PBEsol on HSE06 geometries gives Si-site Ir in 4H-silicon carbide (4H polytype, charge -2, spin 3/2, on the hexagonal site of Si, about C3v symmetry, nucleus: Si with 4 C at 1.83 to 1.90 Å, 3.09 Å from the atom with the most spin, mean of 3 alike) (remark: the isotropic part lacks core polarization) an isotropic ²⁹Si hyperfine coupling a of -9.31 MHz and an axial ²⁹Si hyperfine coupling b (A∥ = a + 2b) of -0.36 MHz.

HSE06 predicts that P on Si's site next to Ti on Si's site in beta-Si3N4 in P63/m (charge 0, spin 1/2, about C1 symmetry, nucleus: Si with 4 N at 1.73 to 1.74 Å, 4.59 Å from the atom with the most spin) (remark: the isotropic part lacks core polarization) has an isotropic ²⁹Si hyperfine coupling a of -8.70 MHz and an axial ²⁹Si hyperfine coupling b (A∥ = a + 2b) of -0.67 MHz.

HSE06 gives Si-site Zr paired with Si-site Ga in α-quartz silica (charge 0, spin 1/2, about C1 symmetry, nucleus: Si with 4 O at 1.60 to 1.62 Å, 4.18 Å from the atom with the most spin) (remark: HSE06, which gave the structure, may spread the hole too far; the isotropic part lacks core polarization) an isotropic ²⁹Si hyperfine coupling a of -0.26 MHz and an axial ²⁹Si hyperfine coupling b (A∥ = a + 2b) of -0.23 MHz.

PBEsol on HSE06 geometries predicts that a vanadium interstitial paired with an Au substitutional in diamond cubic silicon (charge +1, spin 1/2, about C2v symmetry, nucleus: Si with 3 Si at 2.33 to 2.36 Å and 1 Au at 2.40 Å, 4.65 Å from the atom with the most spin, mean of 2 alike) (remark: the ground state is unsure; may be spin-contaminated; rough, as it's sensitive to the k-mesh; the isotropic part lacks core polarization) has an isotropic ²⁹Si hyperfine coupling a of 26.7 MHz and an axial ²⁹Si hyperfine coupling b (A∥ = a + 2b) of 10.5 MHz.

DD-PBE0 on HSE06 geometries predicts that Zr-site Si paired with Zr-site Nb in monoclinic zirconium dioxide (charge -1, spin 1, about C1 symmetry, nucleus: Si with 4 O at 1.65 to 1.69 Å, part of the defect, 3.6 Å from the atom with the most spin) (remark: the isotropic part lacks core polarization) has an isotropic ²⁹Si hyperfine coupling a of -9.71 MHz and an axial ²⁹Si hyperfine coupling b (A∥ = a + 2b) of -0.54 MHz.

HSE06 predicts that Si-site Ga paired with Si-site Ga in zinc-blende SiGe (an ordered alloy, charge -1, spin 1/2, about C2v symmetry, nucleus: Si with 4 Ge at 2.39 to 2.41 Å, 6.1 Å from the atom with the most spin, mean of 4 alike) (remark: the cell is far too small for this state; the isotropic part lacks core polarization) has an isotropic ²⁹Si hyperfine coupling a of -1.12 MHz and an axial ²⁹Si hyperfine coupling b (A∥ = a + 2b) of -1.59 MHz.

DD-PBE0 on HSE06 geometries gives La on Zr's site next to interstitial H in ZrSiO4 in I41/amd (charge -1, spin 1/2, about C1 symmetry, nucleus: Si with 4 O at 1.59 to 1.68 Å, 3.94 Å from the atom with the most spin) (remark: this charge is never the stable one; the isotropic part lacks core polarization) an isotropic ²⁹Si hyperfine coupling a of -5.98 MHz and an axial ²⁹Si hyperfine coupling b (A∥ = a + 2b) of -0.48 MHz.

HSE06 predicts that Hf-site Si paired with Hf-site Lu in monoclinic hafnia (charge 0, spin 1/2, about C1 symmetry, nucleus: Si with 5 O at 1.67 to 1.84 Å, part of the defect, 2.95 Å from the atom with the most spin) (remark: a lower, rearranged state exists; the isotropic part lacks core polarization) has an isotropic ²⁹Si hyperfine coupling a of 18.6 MHz and an axial ²⁹Si hyperfine coupling b (A∥ = a + 2b) of -0.39 MHz.